Calculated properties

Calculations on Be on B's site next to Si on B's site in h-BN [P63/mmc] (at the measured lattice, charge +1, spin 1/2, about C1 symmetry, nucleus: N with 2 B at 1.45 to 1.46 Å and 1 Be at 1.58 Å, with the most spin) with HSE06 yield a ¹⁴N isotropic hyperfine coupling constant of 17.7 MHz, an axial part b of the ¹⁴N hyperfine interaction (A∥ = a_iso + 2b) of 27.4 MHz, a ¹⁴N NQCC of 5.10 MHz, a η of 0.66, a local spin population from Voronoi analysis of 0.557 electrons and a l = 0 projected spin population in the atom's PAW sphere of 0.013 electrons.
With PBEsol on HSE06 geometries, we obtain for P incorporated on the N sublattice adjacent to Li incorporated on the Ga sublattice in wurtzite GaN [P6_3mc, hexagonal] (charge -1, spin 1/2, about C3v symmetry, nucleus: N with 4 Ga at 1.95 to 1.96 Å, 3.4 Å from the atom with the most spin, mean of 3 alike) a ¹⁴N isotropic hyperfine coupling constant of 4.26 MHz, an axial part b of the ¹⁴N hyperfine interaction (A∥ = a_iso + 2b) of 1.71 MHz, a ¹⁴N NQCC of 0.25 MHz and a local spin population from Voronoi analysis of 0.033 electrons.
Calculations on Si incorporated on the Al sublattice adjacent to Be incorporated on the Al sublattice in wurtzite AlN (charge +1, spin 1/2, about Cs symmetry, nucleus: N with 3 Al at 1.89 Å, with the most spin) with DD-PBE0 on HSE06 geometries yield a ¹⁴N isotropic hyperfine coupling constant of 21.3 MHz, an axial part b of the ¹⁴N hyperfine interaction (A∥ = a_iso + 2b) of 35.3 MHz, a ¹⁴N NQCC of 5.79 MHz and a local spin population from Voronoi analysis of 0.767 electrons.